- CuZn4O5 [R3m]: GGA-PBEsol formation enthalpy -1.26 eV atom⁻¹
- GaAl [Pm-3m]: SCAN formation enthalpy 0.06 eV atom⁻¹
- ordered PtIn1.25Ga0.75 [P-43m]: LDA (remark: doubtful: it includes the strain energy of another functional's geometry) formation enthalpy -0.41 eV atom⁻¹
- LaCeAl2Sn2 [P-6m2]: r²SCAN (remark: doubtful: it includes the strain energy of another functional's geometry) formation enthalpy -0.61 eV atom⁻¹
- AuGa [Pnma]: GGA-PBEsol formation enthalpy -0.26 eV atom⁻¹
- Pd3PtGe2Sn2 [Pm]: vdW-DF (remark: doubtful: it includes the strain energy of another functional's geometry) formation enthalpy -0.27 eV atom⁻¹
- Ta4C3 [R3m]: GGA-PBE formation enthalpy -0.61 eV atom⁻¹
- Hf3NbC2N2 [Cm]: GGA-PBE formation enthalpy -1.30 eV atom⁻¹
- Ni3Al4 [C2/m]: GGA-PBEsol formation enthalpy -0.41 eV atom⁻¹
- NbWS3Te [P3m1]: PBE+D3(BJ) formation enthalpy -0.82 eV atom⁻¹
- BaMg3Al2Nb2O12 [I4mm]: r²SCAN formation enthalpy -2.85 eV atom⁻¹
- PbZnTe2 [R-3m]: rSCAN (remark: doubtful: it includes the strain energy of another functional's geometry) formation enthalpy -0.32 eV atom⁻¹
- ordered PbS0.25Se0.25Te0.5 [Pm]: r2SCAN+rVV10 (remark: doubtful: it includes the strain energy of another functional's geometry) formation enthalpy -0.54 eV atom⁻¹
- InAlNSb [Pmm2]: PET-MAD-S 1.6 (machine-learned potential) formation enthalpy -0.24 eV atom⁻¹
- Sr2ZrRuO6 [I4/m]: GGA-PBEsol (remark: doubtful: it includes the strain energy of another functional's geometry) formation enthalpy -2.74 eV atom⁻¹
- WPbS2Se2 [P3m1]: r2SCAN+rVV10 (remark: doubtful: it includes the strain energy of another functional's geometry) formation enthalpy -0.15 eV atom⁻¹
- PtNi3Ge4 [P4/mmm]: LAK formation enthalpy 0.12 eV atom⁻¹
- NbMoRu3Co3 [Pm]: SevenNet-l3i5 (machine-learned potential) formation enthalpy -0.09 eV atom⁻¹
- Sc2SnO5 [Pnma]: GGA-PBEsol formation enthalpy -2.73 eV atom⁻¹
- AuGaCl4 [C2/m]: PBE+D3(BJ) formation enthalpy -0.69 eV atom⁻¹
- SnPbSi6 [R3m]: LDA formation enthalpy 0.18 eV atom⁻¹
- Cd2HfSnO6 [I4/m]: GGA-PBE formation enthalpy -1.88 eV atom⁻¹
- HfMoTiO6 [Imm2]: GGA-PBE formation enthalpy -2.56 eV atom⁻¹
- Ti7CN6 [R-3m]: GGA-PBE formation enthalpy -1.63 eV atom⁻¹